Simulation summary

| Crystal | Symmetry | Method | Result |
|---|---|---|---|
| FeCu3Al6 | P3m1 | r2SCAN | density ρ 4.73 g/cc; formation energy with respect to competing phases 19 meV atom⁻¹; energy of cohesion 4.02 eV per atom; density of states at the Fermi level 0.25 per eV per atom |
| (010)-oriented RhSi15C16 surface | Cm | r2SCAN | surface energy 2.51 J m-2 |